Computed values

Calculations on the gas-phase protolysis Sc(Me-amd)3 + H2O2 → Sc(Me-amd)2(OOH) + HMe-amd (HMe-amd: N,N'-dimethylacetamidine, Me-amd: N,N'-dimethylacetamidinate) with transition-state theory with Eckart tunneling on PBE0-D3(BJ)//ωB97X-D3(BJ) (remark: the same calculation in ωB97M-V missed its lab check on rates; overstated, as the saddle lies below the reactants) yield a log10 of the rate constant in cm³ molecule⁻¹ s⁻¹ (100 °C, high-pressure limit) of -9.5, a log10 of the rate constant in cm³ molecule⁻¹ s⁻¹ (200 °C, high-pressure limit) of -10.3, a log10 of the rate constant in cm³ molecule⁻¹ s⁻¹ (300 °C, high-pressure limit) of -11.2 and a log10 of the rate constant in cm³ molecule⁻¹ s⁻¹ (400 °C, high-pressure limit) of -11.8.
With transition-state theory with Eckart tunneling on ωB97M-V//ωB97X-D3(BJ), we obtain for the gas-phase protolysis WBr5 + N2H4 → W(NH2NH)Br4 + HBr (remark: this method missed its lab check on rates; overstated, as the saddle lies below the reactants; strong spin-orbit coupling is left out) a log10 of the rate constant in cm³ molecule⁻¹ s⁻¹ (100 °C, high-pressure limit) of -12.2, a log10 of the rate constant in cm³ molecule⁻¹ s⁻¹ (200 °C, high-pressure limit) of -12.8, a log10 of the rate constant in cm³ molecule⁻¹ s⁻¹ (300 °C, high-pressure limit) of -13.2 and a log10 of the rate constant in cm³ molecule⁻¹ s⁻¹ (400 °C, high-pressure limit) of -13.4.
Calculations on the protolytic elimination of HF from TiCl3F + HCl to form TiCl4 in the gas phase with transition-state theory with Eckart tunneling on CCSD(T)//ωB97X-D3(BJ) (remark: the same calculation in ωB97M-V missed its lab check on rates; its basis overbinds saddles with such heavy atoms, so the barrier is probably too low) yield a log10 of the rate constant in cm³ molecule⁻¹ s⁻¹ (100 °C, high-pressure limit) of -21.5, a log10 of the rate constant in cm³ molecule⁻¹ s⁻¹ (200 °C, high-pressure limit) of -19.8, a log10 of the rate constant in cm³ molecule⁻¹ s⁻¹ (300 °C, high-pressure limit) of -18.6 and a log10 of the rate constant in cm³ molecule⁻¹ s⁻¹ (400 °C, high-pressure limit) of -17.8.
Calculations on the gas-phase ligand-exchange reaction PtCl2(CO)2 + Ga(CH3)3 → Pt(CH3)Cl(CO)2 + Ga(CH3)2Cl with transition-state theory with Eckart tunneling on r2SCAN-D4//ωB97X-D3(BJ) (remark: not checked against measurements) yield a log10 of the rate constant in cm³ molecule⁻¹ s⁻¹ (100 °C, high-pressure limit) of -19.6, a log10 of the rate constant in cm³ molecule⁻¹ s⁻¹ (200 °C, high-pressure limit) of -18.7, a log10 of the rate constant in cm³ molecule⁻¹ s⁻¹ (300 °C, high-pressure limit) of -18.0 and a log10 of the rate constant in cm³ molecule⁻¹ s⁻¹ (400 °C, high-pressure limit) of -17.6.
With transition-state theory with Eckart tunneling on ωB97M-V//ωB97X-D3(BJ), we obtain for the protolytic elimination of C2H6 from Ga(C2H5)3 + PH3 to form Ga(C2H5)2(PH2) in the gas phase (remark: this method missed its lab check on rates) a log10 of the rate constant in cm³ molecule⁻¹ s⁻¹ (100 °C, high-pressure limit) of -28.4, a log10 of the rate constant in cm³ molecule⁻¹ s⁻¹ (200 °C, high-pressure limit) of -25.4, a log10 of the rate constant in cm³ molecule⁻¹ s⁻¹ (300 °C, high-pressure limit) of -23.3 and a log10 of the rate constant in cm³ molecule⁻¹ s⁻¹ (400 °C, high-pressure limit) of -21.8.
Calculations on the gas-phase ligand exchange SiH2I2 + Al(CH3)2Cl → SiHClI2 + AlH(CH3)2 with transition-state theory with Eckart tunneling on ωB97M-V//ωB97X-D3(BJ) (remark: not checked against measurements) yield a log10 of the rate constant in cm³ molecule⁻¹ s⁻¹ (100 °C, high-pressure limit) of -26.7, a log10 of the rate constant in cm³ molecule⁻¹ s⁻¹ (200 °C, high-pressure limit) of -24.3, a log10 of the rate constant in cm³ molecule⁻¹ s⁻¹ (300 °C, high-pressure limit) of -22.7 and a log10 of the rate constant in cm³ molecule⁻¹ s⁻¹ (400 °C, high-pressure limit) of -21.6.
With transition-state theory with Eckart tunneling on CCSD(T)//ωB97X-D3(BJ), we obtain for the oxidative addition reaction PtCl2(CO) + HBr → PtHBrCl2(CO) in the gas phase (remark: the same calculation in ωB97M-V missed its lab check on rates; overstated, as the saddle lies below the reactants; may be far slower at low pressure; its basis overbinds saddles with such heavy atoms, so the barrier is probably too low) a log10 of the rate constant in cm³ molecule⁻¹ s⁻¹ (100 °C, high-pressure limit) of -11.7, a log10 of the rate constant in cm³ molecule⁻¹ s⁻¹ (200 °C, high-pressure limit) of -12.0, a log10 of the rate constant in cm³ molecule⁻¹ s⁻¹ (300 °C, high-pressure limit) of -12.2 and a log10 of the rate constant in cm³ molecule⁻¹ s⁻¹ (400 °C, high-pressure limit) of -12.3.
With transition-state theory with Eckart tunneling on PW6B95-D3(BJ)//ωB97X-D3(BJ), we obtain for the gas-phase oxygen transfer Rh(C2H4)2(acac) + N2O → RhO(C2H4)2(acac) + N2 (acac: acetylacetonate) (remark: the same calculation in ωB97M-V missed its lab check on rates; needs a change of spin, so may be far slower; a far lower saddle may exist) a log10 of the rate constant in cm³ molecule⁻¹ s⁻¹ (100 °C, triplet path, high-pressure limit) of -39.0, a log10 of the rate constant in cm³ molecule⁻¹ s⁻¹ (200 °C, triplet path, high-pressure limit) of -33.4, a log10 of the rate constant in cm³ molecule⁻¹ s⁻¹ (300 °C, triplet path, high-pressure limit) of -29.7 and a log10 of the rate constant in cm³ molecule⁻¹ s⁻¹ (400 °C, triplet path, high-pressure limit) of -27.0.
Calculations on the gas-phase exchange reaction between SiH2(CH3)N(CH3)2 and AlH3 to form SiH3N(CH3)2 + AlH2(CH3) with transition-state theory with Eckart tunneling on ωB97M-V//ωB97X-D3(BJ) (remark: not checked against measurements) yield a log10 of the rate constant in cm³ molecule⁻¹ s⁻¹ (100 °C, high-pressure limit) of -22.9, a log10 of the rate constant in cm³ molecule⁻¹ s⁻¹ (200 °C, high-pressure limit) of -21.1, a log10 of the rate constant in cm³ molecule⁻¹ s⁻¹ (300 °C, high-pressure limit) of -19.8 and a log10 of the rate constant in cm³ molecule⁻¹ s⁻¹ (400 °C, high-pressure limit) of -19.0.
Calculations on the protolytic elimination of HCl from MoOCl4 + HBr to form MoOBrCl3 in the gas phase with transition-state theory with Eckart tunneling on PBE0-D3(BJ)//ωB97X-D3(BJ) (remark: the same calculation in ωB97M-V missed its lab check on rates) yield a log10 of the rate constant in cm³ molecule⁻¹ s⁻¹ (100 °C, high-pressure limit) of -17.7, a log10 of the rate constant in cm³ molecule⁻¹ s⁻¹ (200 °C, high-pressure limit) of -16.8, a log10 of the rate constant in cm³ molecule⁻¹ s⁻¹ (300 °C, high-pressure limit) of -16.1 and a log10 of the rate constant in cm³ molecule⁻¹ s⁻¹ (400 °C, high-pressure limit) of -15.7.
With transition-state theory with Eckart tunneling on ωB97M-V//ωB97X-D3(BJ), we obtain for the gas-phase reaction Hf(CH3)2Cp2 + SiH3OSiOSiH3 → Hf(Si(CH3)(OSiH3)2)(CH3)Cp2 (second reactant: a molecular model of a twofold Si, which is a silylene; surface modeled: silica) (remark: not checked against measurements; overstated, as the saddle lies below the reactants) a log10 of the rate constant in cm³ molecule⁻¹ s⁻¹ (100 °C, high-pressure limit) of -14.6, a log10 of the rate constant in cm³ molecule⁻¹ s⁻¹ (200 °C, high-pressure limit) of -15.0, a log10 of the rate constant in cm³ molecule⁻¹ s⁻¹ (300 °C, high-pressure limit) of -15.2 and a log10 of the rate constant in cm³ molecule⁻¹ s⁻¹ (400 °C, high-pressure limit) of -15.4.
With transition-state theory with Eckart tunneling on r2SCAN-D4//ωB97X-D3(BJ), we obtain for the protolytic elimination of HBr from BBr2Cl + HCl to form BBrCl2 in the gas phase (remark: the same calculation in ωB97M-V missed its lab check on rates) a log10 of the rate constant in cm³ molecule⁻¹ s⁻¹ (100 °C, high-pressure limit) of -22.5, a log10 of the rate constant in cm³ molecule⁻¹ s⁻¹ (200 °C, high-pressure limit) of -20.5, a log10 of the rate constant in cm³ molecule⁻¹ s⁻¹ (300 °C, high-pressure limit) of -19.1 and a log10 of the rate constant in cm³ molecule⁻¹ s⁻¹ (400 °C, high-pressure limit) of -18.1.
Calculations on the gas-phase reaction Mo(N(CH3)2)4 + cyclo[NHSiH2NHSiH2] → Mo(cyclo[NSiH2NHSiH2])(N(CH3)2)3 + HN(CH3)2 (second reactant: a molecular model of a silazane ring of two Si; surface modeled: silicon nitride) with transition-state theory with Eckart tunneling on PBE0-D3(BJ)//ωB97X-D3(BJ) (remark: not checked against measurements; a structure keeps a stray imaginary mode) yield a log10 of the rate constant in cm³ molecule⁻¹ s⁻¹ (100 °C, high-pressure limit) of -21.7, a log10 of the rate constant in cm³ molecule⁻¹ s⁻¹ (200 °C, high-pressure limit) of -20.5, a log10 of the rate constant in cm³ molecule⁻¹ s⁻¹ (300 °C, high-pressure limit) of -19.6 and a log10 of the rate constant in cm³ molecule⁻¹ s⁻¹ (400 °C, high-pressure limit) of -18.9.
With transition-state theory with Eckart tunneling on ωB97M-V//ωB97X-D3(BJ), we obtain for the gas-phase reaction HfCpCl3 + cyclo[OSiH2OSiH2OSiH2OSiH2] → Hf(OSiH2OSiH2OSiH2OSiH2(cyclo[CHCHCHCHCH]))Cl3 (second reactant: a molecular model of a siloxane ring of four Si; surface modeled: silica) (remark: not checked against measurements; another of the model's groups binds in the highest saddle, which may lie too low) a log10 of the rate constant in cm³ molecule⁻¹ s⁻¹ (100 °C, high-pressure limit) of -39.0, a log10 of the rate constant in cm³ molecule⁻¹ s⁻¹ (200 °C, high-pressure limit) of -34.3, a log10 of the rate constant in cm³ molecule⁻¹ s⁻¹ (300 °C, high-pressure limit) of -31.2 and a log10 of the rate constant in cm³ molecule⁻¹ s⁻¹ (400 °C, high-pressure limit) of -29.0.
Calculations on the gas-phase addition Mo((CH3)3CN)2Cl2 + HCl → Mo((CH3)3CNH)((CH3)3CN)Cl3 with transition-state theory with Eckart tunneling on r2SCAN-D4//ωB97X-D3(BJ) (remark: not checked against measurements; may be far slower at low pressure) yield a log10 of the rate constant in cm³ molecule⁻¹ s⁻¹ (100 °C, high-pressure limit) of -13.5, a log10 of the rate constant in cm³ molecule⁻¹ s⁻¹ (200 °C, high-pressure limit) of -13.5, a log10 of the rate constant in cm³ molecule⁻¹ s⁻¹ (300 °C, high-pressure limit) of -13.5 and a log10 of the rate constant in cm³ molecule⁻¹ s⁻¹ (400 °C, high-pressure limit) of -13.4.
Calculations on the gas-phase oxidative addition Ru(CO)3 + HF → RuHF(CO)3 with transition-state theory with Eckart tunneling on r2SCAN-D4//ωB97X-D3(BJ) (remark: the same calculation in ωB97M-V missed its lab check on rates; overstated, as the saddle lies below the reactants; may be far slower at low pressure) yield a log10 of the rate constant in cm³ molecule⁻¹ s⁻¹ (100 °C, high-pressure limit) of -9.6, a log10 of the rate constant in cm³ molecule⁻¹ s⁻¹ (200 °C, high-pressure limit) of -10.2, a log10 of the rate constant in cm³ molecule⁻¹ s⁻¹ (300 °C, high-pressure limit) of -10.6 and a log10 of the rate constant in cm³ molecule⁻¹ s⁻¹ (400 °C, high-pressure limit) of -11.0.
With transition-state theory with Eckart tunneling on ωB97M-V//ωB97X-D3(BJ), we obtain for the gas-phase ligand exchange Ti(CH3CH(CH3)O)4 + SiH2Cl2 → Ti(CH3CH(CH3)O)3Cl + SiH2ClOCH(CH3)2 (remark: not checked against measurements; overstated, as the saddle lies below the reactants) a log10 of the rate constant in cm³ molecule⁻¹ s⁻¹ (100 °C, high-pressure limit) of -16.8, a log10 of the rate constant in cm³ molecule⁻¹ s⁻¹ (200 °C, high-pressure limit) of -16.7, a log10 of the rate constant in cm³ molecule⁻¹ s⁻¹ (300 °C, high-pressure limit) of -16.6 and a log10 of the rate constant in cm³ molecule⁻¹ s⁻¹ (400 °C, high-pressure limit) of -16.5.
With transition-state theory with Eckart tunneling on PBE0-D3(BJ)//ωB97X-D3(BJ), we obtain for the protolytic elimination of HBr from MoO2BrF + HF to form MoO2F2 in the gas phase (remark: the same calculation in ωB97M-V missed its lab check on rates) a log10 of the rate constant in cm³ molecule⁻¹ s⁻¹ (100 °C, high-pressure limit) of -19.5, a log10 of the rate constant in cm³ molecule⁻¹ s⁻¹ (200 °C, high-pressure limit) of -18.1, a log10 of the rate constant in cm³ molecule⁻¹ s⁻¹ (300 °C, high-pressure limit) of -17.2 and a log10 of the rate constant in cm³ molecule⁻¹ s⁻¹ (400 °C, high-pressure limit) of -16.6.
With transition-state theory with Eckart tunneling on PW6B95-D3(BJ)//ωB97X-D3(BJ), we obtain for the gas-phase ligand-exchange reaction GeH4 + Al(C2H5)3 → GeH3CH2CH3 + AlH(C2H5)2 (remark: not checked against measurements) a log10 of the rate constant in cm³ molecule⁻¹ s⁻¹ (100 °C, high-pressure limit) of -28.0, a log10 of the rate constant in cm³ molecule⁻¹ s⁻¹ (200 °C, high-pressure limit) of -25.1, a log10 of the rate constant in cm³ molecule⁻¹ s⁻¹ (300 °C, high-pressure limit) of -23.1 and a log10 of the rate constant in cm³ molecule⁻¹ s⁻¹ (400 °C, high-pressure limit) of -21.7.
With transition-state theory with Eckart tunneling on PBE0-D3(BJ)//ωB97X-D3(BJ), we obtain for the protolytic elimination of HBr from SiBrI3 + HI to form SiI4 in the gas phase (remark: the same calculation in ωB97M-V missed its lab check on rates) a log10 of the rate constant in cm³ molecule⁻¹ s⁻¹ (100 °C, high-pressure limit) of -34.8, a log10 of the rate constant in cm³ molecule⁻¹ s⁻¹ (200 °C, high-pressure limit) of -30.2, a log10 of the rate constant in cm³ molecule⁻¹ s⁻¹ (300 °C, high-pressure limit) of -27.2 and a log10 of the rate constant in cm³ molecule⁻¹ s⁻¹ (400 °C, high-pressure limit) of -25.1.
Calculations on the gas-phase abstraction Ru(MeCp)2 + OH → Ru(cyclo[C(CH2)CHCHCHCH])(MeCp) + H2O with transition-state theory with Eckart tunneling on PW6B95-D3(BJ)//ωB97X-D3(BJ) (remark: not checked against measurements; overstated, as the saddle lies below the reactants) yield a log10 of the rate constant in cm³ molecule⁻¹ s⁻¹ (100 °C, high-pressure limit) of -10.7, a log10 of the rate constant in cm³ molecule⁻¹ s⁻¹ (200 °C, high-pressure limit) of -11.1, a log10 of the rate constant in cm³ molecule⁻¹ s⁻¹ (300 °C, high-pressure limit) of -11.4 and a log10 of the rate constant in cm³ molecule⁻¹ s⁻¹ (400 °C, high-pressure limit) of -11.6.
Calculations on the gas-phase abstraction Rh(EtCp)(cod) + H → Rh(cyclo[C(CH2CH2)CHCHCHCH])(cod) + H2 (cod: 1,5-cyclooctadiene) with transition-state theory with Eckart tunneling on PBE0-D3(BJ)//ωB97X-D3(BJ) (remark: not checked against measurements) yield a log10 of the rate constant in cm³ molecule⁻¹ s⁻¹ (100 °C, high-pressure limit) of -14.3, a log10 of the rate constant in cm³ molecule⁻¹ s⁻¹ (200 °C, high-pressure limit) of -13.6, a log10 of the rate constant in cm³ molecule⁻¹ s⁻¹ (300 °C, high-pressure limit) of -13.1 and a log10 of the rate constant in cm³ molecule⁻¹ s⁻¹ (400 °C, high-pressure limit) of -12.7.
With transition-state theory with Eckart tunneling on ωB97M-V//ωB97X-D3(BJ), we obtain for the gas-phase ligand exchange Ru(CH2CHCH2)2(cod) + Si2H6 → RuH(CH2CHCH2)(cod) + CH2CHCH2SiH2SiH3 (cod: 1,5-cyclooctadiene) (remark: not checked against measurements) a log10 of the rate constant in cm³ molecule⁻¹ s⁻¹ (100 °C, high-pressure limit) of -29.9, a log10 of the rate constant in cm³ molecule⁻¹ s⁻¹ (200 °C, high-pressure limit) of -26.6, a log10 of the rate constant in cm³ molecule⁻¹ s⁻¹ (300 °C, high-pressure limit) of -24.5 and a log10 of the rate constant in cm³ molecule⁻¹ s⁻¹ (400 °C, high-pressure limit) of -23.0.
With transition-state theory with Eckart tunneling on PBE0-D3(BJ)//ωB97X-D3(BJ), we obtain for the gas-phase abstraction Ti(CH3CH(CH3)O)4 + H → Ti(CH3CH(CH3)O)3(CH3C(CH3)O) + H2 (remark: not checked against measurements) a log10 of the rate constant in cm³ molecule⁻¹ s⁻¹ (100 °C, high-pressure limit) of -10.4, a log10 of the rate constant in cm³ molecule⁻¹ s⁻¹ (200 °C, high-pressure limit) of -10.4, a log10 of the rate constant in cm³ molecule⁻¹ s⁻¹ (300 °C, high-pressure limit) of -10.4 and a log10 of the rate constant in cm³ molecule⁻¹ s⁻¹ (400 °C, high-pressure limit) of -10.4.
With transition-state theory with Eckart tunneling on ωB97M-V//ωB97X-D3(BJ), we obtain for the gas-phase protolysis WO(CH3O)Cl3 + CH3OH → WO(CH3O)2Cl2 + HCl (remark: this method missed its lab check on rates; overstated, as the saddle lies below the reactants) a log10 of the rate constant in cm³ molecule⁻¹ s⁻¹ (100 °C, high-pressure limit) of -13.6, a log10 of the rate constant in cm³ molecule⁻¹ s⁻¹ (200 °C, high-pressure limit) of -13.8, a log10 of the rate constant in cm³ molecule⁻¹ s⁻¹ (300 °C, high-pressure limit) of -13.9 and a log10 of the rate constant in cm³ molecule⁻¹ s⁻¹ (400 °C, high-pressure limit) of -13.9.
With transition-state theory with Eckart tunneling on PW6B95-D3(BJ)//ωB97X-D3(BJ), we obtain for the gas-phase abstraction ScCp2Cl + SiH3 → ScCp2 + SiH3Cl (remark: not checked against measurements; overstated, as the saddle lies below the reactants) a log10 of the rate constant in cm³ molecule⁻¹ s⁻¹ (100 °C, high-pressure limit) of -13.6, a log10 of the rate constant in cm³ molecule⁻¹ s⁻¹ (200 °C, high-pressure limit) of -12.7, a log10 of the rate constant in cm³ molecule⁻¹ s⁻¹ (300 °C, high-pressure limit) of -12.3 and a log10 of the rate constant in cm³ molecule⁻¹ s⁻¹ (400 °C, high-pressure limit) of -12.4.
Calculations on the gas-phase reaction Ru(C2H5)Cp(CO)2 + BCl3 → RuCpCl(CO)2 + BCl2CH2CH3 with transition-state theory with Eckart tunneling on PW6B95-D3(BJ)//ωB97X-D3(BJ) (remark: not checked against measurements) yield a log10 of the rate constant in cm³ molecule⁻¹ s⁻¹ (100 °C, high-pressure limit) of -20.7, a log10 of the rate constant in cm³ molecule⁻¹ s⁻¹ (200 °C, high-pressure limit) of -19.6, a log10 of the rate constant in cm³ molecule⁻¹ s⁻¹ (300 °C, high-pressure limit) of -18.8 and a log10 of the rate constant in cm³ molecule⁻¹ s⁻¹ (400 °C, high-pressure limit) of -18.3.
Calculations on the gas-phase abstraction Ni(Me-amd)2 + OH → Ni(CH3NC(CH2)NCH3)(Me-amd) + H2O (Me-amd: N,N'-dimethylacetamidinate) with transition-state theory with Eckart tunneling on PW6B95-D3(BJ)//ωB97X-D3(BJ) (remark: not checked against measurements; overstated, as the saddle lies below the reactants) yield a log10 of the rate constant in cm³ molecule⁻¹ s⁻¹ (100 °C, high-pressure limit) of -9.3, a log10 of the rate constant in cm³ molecule⁻¹ s⁻¹ (200 °C, high-pressure limit) of -9.2, a log10 of the rate constant in cm³ molecule⁻¹ s⁻¹ (300 °C, high-pressure limit) of -9.4 and a log10 of the rate constant in cm³ molecule⁻¹ s⁻¹ (400 °C, high-pressure limit) of -9.9.
Calculations on the gas-phase protolysis SiH(N(CH3)2)(OCH3)2 + CH3OH → Si(N(CH3)2)(OCH3)3 + H2 with transition-state theory with Eckart tunneling on PW6B95-D3(BJ)//ωB97X-D3(BJ) (remark: the same calculation in ωB97M-V missed its lab check on rates) yield a log10 of the rate constant in cm³ molecule⁻¹ s⁻¹ (100 °C, high-pressure limit) of -30.1, a log10 of the rate constant in cm³ molecule⁻¹ s⁻¹ (200 °C, high-pressure limit) of -27.0, a log10 of the rate constant in cm³ molecule⁻¹ s⁻¹ (300 °C, high-pressure limit) of -25.0 and a log10 of the rate constant in cm³ molecule⁻¹ s⁻¹ (400 °C, high-pressure limit) of -23.5.
With transition-state theory with Eckart tunneling on r2SCAN-D4//ωB97X-D3(BJ), we obtain for the abstraction Ga(CH3)3(g) + NH2(g) → Ga(CH2)(CH3)2(g) + NH3(g) a log10 of the rate constant in cm³ molecule⁻¹ s⁻¹ (100 °C, high-pressure limit) of -13.2, a log10 of the rate constant in cm³ molecule⁻¹ s⁻¹ (200 °C, high-pressure limit) of -13.2, a log10 of the rate constant in cm³ molecule⁻¹ s⁻¹ (300 °C, high-pressure limit) of -13.1 and a log10 of the rate constant in cm³ molecule⁻¹ s⁻¹ (400 °C, high-pressure limit) of -13.0.
Calculations on the protolytic elimination of HCl from TaCl4F + HF to form TaCl3F2 in the gas phase with transition-state theory with Eckart tunneling on ωB97M-V//ωB97X-D3(BJ) (remark: this method missed its lab check on rates; overstated, as the saddle lies below the reactants) yield a log10 of the rate constant in cm³ molecule⁻¹ s⁻¹ (100 °C, high-pressure limit) of -12.2, a log10 of the rate constant in cm³ molecule⁻¹ s⁻¹ (200 °C, high-pressure limit) of -12.3, a log10 of the rate constant in cm³ molecule⁻¹ s⁻¹ (300 °C, high-pressure limit) of -12.3 and a log10 of the rate constant in cm³ molecule⁻¹ s⁻¹ (400 °C, high-pressure limit) of -12.3.
Calculations on the gas-phase ligand-exchange reaction InH2F + SiH4 → InH3 + SiH3F with transition-state theory with Eckart tunneling on ωB97M-V//ωB97X-D3(BJ) (remark: not checked against measurements; overstated, as the saddle lies below the reactants) yield a log10 of the rate constant in cm³ molecule⁻¹ s⁻¹ (100 °C, high-pressure limit) of -13.8, a log10 of the rate constant in cm³ molecule⁻¹ s⁻¹ (200 °C, high-pressure limit) of -13.5, a log10 of the rate constant in cm³ molecule⁻¹ s⁻¹ (300 °C, high-pressure limit) of -13.3 and a log10 of the rate constant in cm³ molecule⁻¹ s⁻¹ (400 °C, high-pressure limit) of -13.2.